First-principles data

optB88-vdW//rev-vdW-DF2 gives the dissociation of adsorbed BH3 into adsorbed BH2 and H on Cl-precovered Ir(111) (7.8 Cl atoms per nm²) (1.03 nm² cell) (remark: not checked against measurements; the layer rearranges into a higher form than its reference, and a lower one may exist; an adsorbed state may be short-lived; the search may have missed a lower arrangement of the layer) a ΔE of reaction with adsorbates at infinite separation of 0.11 eV.
hybrid DFT (HSE06) gives amorphous indium gallium zinc oxide (In:Ga:Zn = 4:1:1 in atomic ratio) with interstitial oxygen (at a site where it rests at charge 0 as a peroxide ion, with O bonded to In at 2.15 Å, In at 2.37 Å, and O bonded to In at 2.15 Å, In at 2.28 Å, In at 2.38 Å) (remark: a learned potential made the glass; not checked against measurements, and a related check on crystals missed; a single hole may be bound too weakly; one site in one model; includes a lasting rearrangement of the glass) a (0/-1) CTL below the CBM of 0.52 eV, a (-1/-2) CTL below the CBM of 1.07 eV, a (0/-1) CTL above the VBM of 1.65 eV and a (-1/-2) CTL above the VBM of 1.11 eV.
hybrid DFT (HSE06) gives V_O with added Cl near the a-La2O3/a-SiO2 interface (1.8 Å into the amorphous La2O3 from interface 1) (remark: one site in one model; the defect moves or rebonds away from this site; a lower structure may be missing; includes a wider rearrangement of the stack; not checked against measurements) a defect passivation energy, Cl2 molecule reference, mid-gap Fermi level of amorphous La2O3 (negative = energy released) of -2.07 eV and a ΔE_pass for HCl → passivated defect + 1/2 H2, E_F at midgap of a-La2O3 (negative = exothermic) of -1.09 eV.
ωB97M-V//ωB97X-D3(BJ) gives gaseous GaMe3(py) (name: trimethyl(pyridine)gallium) (remark: not checked against measurements) an IP_vert of 8.50 eV, an IP_ad of 7.43 eV, a vertical electron affinity (VEA) of 0.11 eV, an EA_adiab of 0.56 eV and an anion VDE of 0.82 eV.